Simulation summary

## gamma-indium monoselenide, substitutional As on the Se site, 3a site, CN = 3 (In), d_avg = 2.65 Å
DD-RSH-CAM results
remark: this charge state isn't settled
distance from the As atom to its nearest neighbour, In (charge 0): 2.60 Å
displacement of the As atom from the lattice site (charge 0): 0.16 Å

## amorphous hydrogenated silicon carbide (a-SiC:H) containing 42 at.% hydrogen (Si40C44H60 model), one He atom, most stable site in a single supercell, center 2.12 Å from the nearest unperturbed host atom, shortest guest–host distance d(He–H) = 2.13 Å, static
r2SCAN+rVV10 results
remark: the glass is a bond-switching model
Bader charge of He: -0.02 e
largest displacement of an atom of the glass: 0.06 Å
strain energy of the glass: 0.00 eV

## gaseous In(OMe)3, name: trimethoxoindium
ωB97M-V//ωB97X-D3(BJ) results
remark: not checked against measurements
vertical ionization energy: 9.94 eV
adiabatic ionization energy: 8.93 eV
vertical electron affinity: 0.23 eV
adiabatic electron affinity: 1.54 eV
anion vertical detachment energy: 2.70 eV

## a-InGaZnO (In:Ga:Zn = 5:1:3), Zn atom (bonded to 4 O; 3.54 Å from the defect) at an O vacancy holding one H (charge -1; as H on metal; the missing O was bonded to 1 Ga and 2 Zn; nearest metals In at 1.6 Å, In at 1.8 Å, Zn at 1.9 Å, Zn at 3.5 Å and In at 3.6 Å)
DFT-r2SCAN results
remark: not checked against measurements; a learned potential made the glass; it may ionize in a larger cell; metals trap two of the electrons, and in HSE06 such forms are almost never as stable as charge +1; without the cell's charged background, about 0.2 eV higher per unit of positive charge; with the core hole its sign may differ
initial-state Zn 1s binding-energy shift (relative to its element's mean in the defect-free film): 0.14 eV
initial-state Zn 1s binding-energy shift (relative to the same atom without the defect): 0.03 eV